Calculations on orthorhombic K2SrIn7 (Cmcm, #63) (r2SCAN structure, axes a < b < c) with r2SCAN + Boltzmann transport with a constant mean free path (remark: this method missed its lab check) yield a weak-field ordinary Hall coefficient at 295 K with the magnetic field along the a axis of -6.89 ×10⁻¹⁰ m³/C, an ordinary low-field Hall coefficient RH for B ∥ b at 295 K (negative for electrons) of 12.9 ×10⁻¹⁰ m³/C, an ordinary weak-field Hall coefficient at 295 K with the field along the c axis (negative for electron-like carriers) of 12.4 ×10⁻¹⁰ m³/C and an orientation-averaged normal Hall coefficient at 295 K (low field, negative for n-type conduction) of 6.14 ×10⁻¹⁰ m³/C.

Calculations on NbReSi (P-62m) (r2SCAN structure) with HSE06 + Boltzmann transport with a constant mean free path (remark: the same calculation in r2SCAN missed its lab check; so anisotropic that a polycrystal's value can lie far from the mean) yield a weak-field ordinary Hall coefficient at 295 K with the magnetic field along the a axis of -2.75 ×10⁻¹⁰ m³/C, an ordinary weak-field Hall coefficient at 295 K with the field along the c axis (negative for electron-like carriers) of -1.90 ×10⁻¹⁰ m³/C and an orientation-averaged normal Hall coefficient at 295 K (low field, negative for n-type conduction) of -2.47 ×10⁻¹⁰ m³/C.

Calculations on BaIrP (P213) (r2SCAN structure) with LAK + Boltzmann transport with a constant relaxation time (remark: the same calculation in r2SCAN missed its lab check on Hall coefficients for a constant mean free path) yield an ordinary Hall effect (OHE) coefficient at 295 K (weak field, negative for electrons) of 11.6 ×10⁻¹⁰ m³/C.

With r2SCAN + Boltzmann transport with a constant mean free path, we obtain for B2 YRh (Pm-3m, #221) (r2SCAN structure) (remark: this method missed its lab check; the mean Hall coefficient's sign depends on the scattering that is assumed; the bands' parts of the mean Hall coefficient nearly cancel, so unequal scattering could change even its sign) an ordinary Hall effect (OHE) coefficient at 295 K (weak field, negative for electrons) of -0.323 ×10⁻¹⁰ m³/C.

With LAK + Boltzmann transport with a constant relaxation time, we obtain for orthorhombic Li4Ba3Bi4 (Immm, #71) (r2SCAN structure, axes a < b < c) (remark: the same calculation in r2SCAN missed its lab check on Hall coefficients for a constant mean free path; without dispersion, so weakly bound layers or chains may lie too far apart; so anisotropic that a polycrystal's value can lie far from the mean) a weak-field ordinary Hall coefficient at 295 K with the magnetic field along the a axis of 26.9 ×10⁻¹⁰ m³/C, an ordinary low-field Hall coefficient RH for B ∥ b at 295 K (negative for electrons) of 168 ×10⁻¹⁰ m³/C, an ordinary weak-field Hall coefficient at 295 K with the field along the c axis (negative for electron-like carriers) of 24.5 ×10⁻¹⁰ m³/C and an orientation-averaged normal Hall coefficient at 295 K (low field, negative for n-type conduction) of 73.1 ×10⁻¹⁰ m³/C.

Calculations on orthorhombic LuNiC2 (Amm2, #38) (r2SCAN structure, axes a < b < c) with LAK + Boltzmann transport with a constant relaxation time (remark: the same calculation in r2SCAN missed its lab check on Hall coefficients for a constant mean free path; the lattice has imaginary phonons at 295 K in one or more functionals; a component's sign depends on the scattering that is assumed; so anisotropic that a polycrystal's value can lie far from the mean) yield a weak-field ordinary Hall coefficient at 295 K with the magnetic field along the a axis of 40.2 ×10⁻¹⁰ m³/C, an ordinary low-field Hall coefficient RH for B ∥ b at 295 K (negative for electrons) of -0.186 ×10⁻¹⁰ m³/C, an ordinary weak-field Hall coefficient at 295 K with the field along the c axis (negative for electron-like carriers) of 0.999 ×10⁻¹⁰ m³/C and an orientation-averaged normal Hall coefficient at 295 K (low field, negative for n-type conduction) of 13.7 ×10⁻¹⁰ m³/C.

With PBEsol + Boltzmann transport with a constant relaxation time, we obtain for orthorhombic Rh5Si3 (Pbam, #55) (r2SCAN structure, axes c < a < b) (remark: the same calculation in r2SCAN missed its lab check on Hall coefficients for a constant mean free path) a weak-field ordinary Hall coefficient at 295 K with the magnetic field along the a axis of 1.02 ×10⁻¹⁰ m³/C, an ordinary low-field Hall coefficient RH for B ∥ b at 295 K (negative for electrons) of 1.67 ×10⁻¹⁰ m³/C, an ordinary weak-field Hall coefficient at 295 K with the field along the c axis (negative for electron-like carriers) of -0.280 ×10⁻¹⁰ m³/C and an orientation-averaged normal Hall coefficient at 295 K (low field, negative for n-type conduction) of 0.803 ×10⁻¹⁰ m³/C.

Calculations on cubic ScIr3B (Pm-3m, #221) with r2SCAN + Boltzmann transport with electron-phonon scattering (remark: this method missed its lab check on Hall coefficients for a constant mean free path) yield an ordinary Hall effect (OHE) coefficient at 295 K (weak field, negative for electrons) of 0.668 ×10⁻¹⁰ m³/C and a Hall mobility limited by electron-phonon scattering at T = 295 K of 2.4 cm² V⁻¹ s⁻¹.

With r2SCAN + SOC + Boltzmann transport with a constant relaxation time, we obtain for A15 Nb3Al (Pm-3n) (r2SCAN structure) (remark: the same calculation in r2SCAN missed its lab check on Hall coefficients for a constant mean free path; the lattice has imaginary phonons at 295 K in one or more functionals) an ordinary Hall effect (OHE) coefficient at 295 K (weak field, negative for electrons) of -1.36 ×10⁻¹⁰ m³/C.

With r2SCAN + SOC + Boltzmann transport with a constant mean free path, we obtain for trigonal SrAl2Ge2 (P-3m1, #164) (r2SCAN structure) (remark: the same calculation in r2SCAN missed its lab check; its Fermi surface is small, so slight doping could change this greatly; it has a gap, or nearly one, in some functional, so may be no metal; the mean Hall coefficient's sign depends on the scattering that is assumed; so anisotropic that a polycrystal's value can lie far from the mean) a weak-field ordinary Hall coefficient at 295 K with the magnetic field along the a axis of -80.3 ×10⁻¹⁰ m³/C, an ordinary weak-field Hall coefficient at 295 K with the field along the c axis (negative for electron-like carriers) of -95.6 ×10⁻¹⁰ m³/C and an orientation-averaged normal Hall coefficient at 295 K (low field, negative for n-type conduction) of -85.4 ×10⁻¹⁰ m³/C.

Calculations on trigonal HfCu2P2 (P-3m1, #164) (r2SCAN structure) with LAK + Boltzmann transport with a constant relaxation time (remark: the same calculation in r2SCAN missed its lab check on Hall coefficients for a constant mean free path; the mean Hall coefficient's sign depends on the scattering that is assumed) yield a weak-field ordinary Hall coefficient at 295 K with the magnetic field along the a axis of -4.57 ×10⁻¹⁰ m³/C, an ordinary weak-field Hall coefficient at 295 K with the field along the c axis (negative for electron-like carriers) of 30.3 ×10⁻¹⁰ m³/C and an orientation-averaged normal Hall coefficient at 295 K (low field, negative for n-type conduction) of 7.05 ×10⁻¹⁰ m³/C.

With r2SCAN + SOC + Boltzmann transport with a constant relaxation time, we obtain for Ta3Be2 (P4/mbm) (r2SCAN structure) (remark: the same calculation in r2SCAN missed its lab check on Hall coefficients for a constant mean free path) a weak-field ordinary Hall coefficient at 295 K with the magnetic field along the a axis of 0.402 ×10⁻¹⁰ m³/C, an ordinary weak-field Hall coefficient at 295 K with the field along the c axis (negative for electron-like carriers) of 1.66 ×10⁻¹⁰ m³/C and an orientation-averaged normal Hall coefficient at 295 K (low field, negative for n-type conduction) of 0.820 ×10⁻¹⁰ m³/C.

Calculations on cubic Sc4Ir7Ge6 (Im-3m, #229) (r2SCAN structure) with LAK + Boltzmann transport with a constant relaxation time (remark: the same calculation in r2SCAN missed its lab check on Hall coefficients for a constant mean free path) yield an ordinary Hall effect (OHE) coefficient at 295 K (weak field, negative for electrons) of -2.31 ×10⁻¹⁰ m³/C.

With PBEsol + Boltzmann transport with a constant mean free path, we obtain for tetragonal SrPd2Sb2 (P4/nmm, #129) (r2SCAN structure) (remark: the same calculation in r2SCAN missed its lab check; so anisotropic that a polycrystal's value can lie far from the mean) a weak-field ordinary Hall coefficient at 295 K with the magnetic field along the a axis of 3.11 ×10⁻¹⁰ m³/C, an ordinary weak-field Hall coefficient at 295 K with the field along the c axis (negative for electron-like carriers) of -1.64 ×10⁻¹⁰ m³/C and an orientation-averaged normal Hall coefficient at 295 K (low field, negative for n-type conduction) of 1.53 ×10⁻¹⁰ m³/C.

With HSE06 + Boltzmann transport with a constant relaxation time, we obtain for orthorhombic YPdSn (Pnma, #62) (r2SCAN structure, axes b < a < c) (remark: the same calculation in r2SCAN missed its lab check on Hall coefficients for a constant mean free path; a component's sign depends on the scattering that is assumed) a weak-field ordinary Hall coefficient at 295 K with the magnetic field along the a axis of 8.71 ×10⁻¹⁰ m³/C, an ordinary low-field Hall coefficient RH for B ∥ b at 295 K (negative for electrons) of 0.547 ×10⁻¹⁰ m³/C, an ordinary weak-field Hall coefficient at 295 K with the field along the c axis (negative for electron-like carriers) of 3.62 ×10⁻¹⁰ m³/C and an orientation-averaged normal Hall coefficient at 295 K (low field, negative for n-type conduction) of 4.29 ×10⁻¹⁰ m³/C.

With HSE06 + Boltzmann transport with a constant mean free path, we obtain for cubic NaAg2 (Fd-3m, #227) (r2SCAN structure) (remark: the same calculation in r2SCAN missed its lab check) an ordinary Hall effect (OHE) coefficient at 295 K (weak field, negative for electrons) of -1.76 ×10⁻¹⁰ m³/C.

Calculations on rhombohedral Ta2Be17 (R-3m, #166) (r2SCAN structure) with r2SCAN + Boltzmann transport with a constant relaxation time (remark: this method missed its lab check on Hall coefficients for a constant mean free path) yield a weak-field ordinary Hall coefficient at 295 K with the magnetic field along the a axis of 4.93 ×10⁻¹⁰ m³/C, an ordinary weak-field Hall coefficient at 295 K with the field along the c axis (negative for electron-like carriers) of 0.925 ×10⁻¹⁰ m³/C and an orientation-averaged normal Hall coefficient at 295 K (low field, negative for n-type conduction) of 3.60 ×10⁻¹⁰ m³/C.

Calculations on B2 LiHg with RPBE + Boltzmann transport with electron-phonon scattering (remark: the same calculation in r2SCAN missed its lab check on Hall coefficients for a constant mean free path) yield an ordinary Hall effect (OHE) coefficient at 295 K (weak field, negative for electrons) of -1.19 ×10⁻¹⁰ m³/C and a Hall mobility limited by electron-phonon scattering at T = 295 K of 10 cm² V⁻¹ s⁻¹.

Calculations on orthorhombic Sr2Pd3P3 (Immm, #71) (r2SCAN structure, axes a < b < c) with r2SCAN + Boltzmann transport with a constant mean free path (remark: this method missed its lab check; a component's sign depends on the scattering that is assumed; so anisotropic that a polycrystal's value can lie far from the mean) yield a weak-field ordinary Hall coefficient at 295 K with the magnetic field along the a axis of 5.59 ×10⁻¹⁰ m³/C, an ordinary low-field Hall coefficient RH for B ∥ b at 295 K (negative for electrons) of 10.5 ×10⁻¹⁰ m³/C, an ordinary weak-field Hall coefficient at 295 K with the field along the c axis (negative for electron-like carriers) of 1.08 ×10⁻¹⁰ m³/C and an orientation-averaged normal Hall coefficient at 295 K (low field, negative for n-type conduction) of 5.73 ×10⁻¹⁰ m³/C.

Calculations on orthorhombic WCoB (Pnma, #62) (r2SCAN structure, axes b < a < c) with LAK + Boltzmann transport with a constant mean free path (remark: the same calculation in r2SCAN missed its lab check) yield a weak-field ordinary Hall coefficient at 295 K with the magnetic field along the a axis of 4.37 ×10⁻¹⁰ m³/C, an ordinary low-field Hall coefficient RH for B ∥ b at 295 K (negative for electrons) of 5.78 ×10⁻¹⁰ m³/C, an ordinary weak-field Hall coefficient at 295 K with the field along the c axis (negative for electron-like carriers) of -11.3 ×10⁻¹⁰ m³/C and an orientation-averaged normal Hall coefficient at 295 K (low field, negative for n-type conduction) of -0.396 ×10⁻¹⁰ m³/C.

Calculations on monoclinic Y2Al3Si2 (C2/m, #12) (r2SCAN structure, axes b < c < a) with PBEsol + Boltzmann transport with a constant relaxation time (remark: the same calculation in r2SCAN missed its lab check on Hall coefficients for a constant mean free path) yield an orientation-averaged normal Hall coefficient at 295 K (low field, negative for n-type conduction) of 4.89 ×10⁻¹⁰ m³/C.

Calculations on tetragonal Nb5Si3 (I4/mcm, #140) (r2SCAN structure) with LAK + Boltzmann transport with a constant relaxation time (remark: the same calculation in r2SCAN missed its lab check on Hall coefficients for a constant mean free path) yield a weak-field ordinary Hall coefficient at 295 K with the magnetic field along the a axis of -5.17 ×10⁻¹⁰ m³/C, an ordinary weak-field Hall coefficient at 295 K with the field along the c axis (negative for electron-like carriers) of -8.21 ×10⁻¹⁰ m³/C and an orientation-averaged normal Hall coefficient at 295 K (low field, negative for n-type conduction) of -6.19 ×10⁻¹⁰ m³/C.

With LAK + Boltzmann transport with a constant mean free path, we obtain for A15 Nb3Pt (Pm-3n) (r2SCAN structure) (remark: the same calculation in r2SCAN missed its lab check; the lattice has imaginary phonons at 295 K in one or more functionals; the mean Hall coefficient's sign depends on the scattering that is assumed) an ordinary Hall effect (OHE) coefficient at 295 K (weak field, negative for electrons) of -1.18 ×10⁻¹⁰ m³/C.

With PBEsol + Boltzmann transport with a constant relaxation time, we obtain for orthorhombic ScPdSi (Pnma, #62) (r2SCAN structure, axes b < a < c) (remark: the same calculation in r2SCAN missed its lab check on Hall coefficients for a constant mean free path; so anisotropic that a polycrystal's value can lie far from the mean) a weak-field ordinary Hall coefficient at 295 K with the magnetic field along the a axis of 4.89 ×10⁻¹⁰ m³/C, an ordinary low-field Hall coefficient RH for B ∥ b at 295 K (negative for electrons) of 2.60 ×10⁻¹⁰ m³/C, an ordinary weak-field Hall coefficient at 295 K with the field along the c axis (negative for electron-like carriers) of 4.41 ×10⁻¹⁰ m³/C and an orientation-averaged normal Hall coefficient at 295 K (low field, negative for n-type conduction) of 3.97 ×10⁻¹⁰ m³/C.